CdSe4Zn3 (space group Pmm2, orthorhombic), neutral Zn-site vacancy (site 1 of 2), 32-atom supercell, elemental reference states | GGA-PBEsol | defect formation enthalpy ΔH_f: 3.21 eV